Computed values

Within r2SCAN, Sc2ZrN (Immm) is found to have a volume of 18 Å³/atom.
Within r2SCAN, orthorhombic NaWO₃ (Pnma) is found to have a formation energy of -2.3 eV/atom.
Within r²SCAN+rVV10, orthorhombic CsCuSe₂ (Cmcm) is found to have a net magnetic moment of 0.0 μB/atom.
Within r²SCAN+rVV10, triclinic NaFe₂SbO₄(SO₄)₂ (P1̄) is found to have a shear modulus of 31 GPa and a Young's modulus of 77 GPa.
Within r2SCAN, the (010) surface of YNi4In (Cmmm) is found to have an adsorption energy of whole NH3 in r2SCAN of -0.75 eV.
Within r2SCAN, cubic ScPd₂Cd (Fm3̄m) is found to have an energy above competing phases of -13 meV/atom and a states at Fermi level of 0.56 per eV per atom.
monoclinic Sc₈InSe₆S₆ (C2/m) was studied in r2SCAN, where its bulk modulus equals 49 GPa.
monoclinic HgAl₂SiO₆ (C2) was studied in r²SCAN, under hydrostatic pressure, where its bulk modulus under hydrostatic pressure equals 135 GPa.
Within r2SCAN, TiGe2O6 (C2/c) is found to have an electronic permittivity by r2SCAN of 3.71.
A neutral missing boron atom (VB) in α-Li₃BN₂ (B-rich conditions) was studied in r2SCAN, where its formation energy equals 5.4 eV.
MgNiGeO4 (Imma) was studied in r²SCAN+U, where its net magnetic moment equals 0.0 μB/atom.
Within r2SCAN, orthorhombic La₂Ir₂O₇ (Imma) is found to have a largest atomic moment of 0.34 μB, a magnetisation of 0.00 T, a size of the spin polarisation at Fermi level of 0.00 % and a lead of parallel spins over the best other order of -6 meV per magnetic atom.